Simulation summary

When e + Mo(CO)5(THF) → Mo(CO)5⁻ + THF (dissociative attachment, gas phase) (thf: tetrahydrofuran) is calculated with B2GP-PLYP-D3(BJ)//ωB97X-D3(BJ) (remark: not checked against measurements), the thermochemical threshold energy at 0 K is -0.70 eV.